Calculations on a single Zr adatom at a B step (with a triangular microfacet) of Cu(111) with DFT (PBEsol) (remark: the same calculation in r2SCAN+rVV10 missed its lab check on barriers; the adatom is metastable, as it's lower once it enters or rearranges the surface) yield an energy barrier for adatom hops across the upper terrace of 0.029 eV, an edge-diffusion activation barrier at the lower step edge (hop mechanism) of 0.198 eV, an interlayer hopping barrier Ea, upper step edge → lower terrace of 1.152 eV, an ES barrier for descent by hopping, E_saddle(step) − E_saddle(terrace) of 1.123 eV, a step-descent barrier by exchange, from the upper step edge of 0.041 eV and a ΔEES for the exchange mechanism, ETS(descent) − ETS(terrace) of 0.012 eV.

With r²SCAN+rVV10, we obtain for the Mo/o-HfO2/Mo stack in short circuit ((001)-oriented Pca2_1 film, (110)-oriented metal) (8 cation planes thick, bcc Mo strained to fit the film, abrupt single-domain model, polarization counted from cubic fluorite, with 1/2 O removed and 1/2 N added for each outermost cation at its top interface, polarized away from the top interface) (remark: not checked against measurements) an Ez in the film (+z along the out-of-plane polarization) of 1.6 MV/cm.

With harmonic transition-state theory on rev-vdW-DF2, we obtain for the reaction Ru(C6H6)(chd)* → Ru(cyclo[CCHCHCHCHCH])(chd)* + H* on Ru(10-15) precovered with 5.9 O per nm² (1.69 nm² cell, chd: 1,3-cyclohexadiene) (remark: this method missed its lab check on clean surfaces' barriers; the layer rearranges into a higher form than its reference, and a lower one may exist; the search may have missed a lower arrangement of the layer; may be too fast, as any rise to the separated fragments isn't counted) a log10 of the probability of reaction per impinging gas molecule at 300 °C, provided the layer does not block it of 0.0.

Calculations on antipolar orthorhombic (Pbca) ZrO2 with Zn on 3.12% of the cation sites and compensating vacancies on 1.56% of the O sites (clamped to the polar phase's (111) plane at +2% biaxial strain, in its own lowest orientation, one quasi-random Zr31ZnO63 cell) with DFT (LDA) (remark: not checked against measurements) yield a shortest lattice parameter of the pseudocubic cell of 5.040 angstrom, a second-longest pseudocubic lattice parameter of 5.074 angstrom and a max(apc, bpc, cpc) of 5.255 angstrom.